Simulation summary

We ran TPSS on triclinic ordered ZrBr2.5Cl1.5 (space group P1, No. 1) (remark: doubtful: it includes the strain energy of another functional's geometry) and found that its mixing energy relative to ZrCl4 and ZrBr4 in the P2/c structure is 0.072 meV/atom.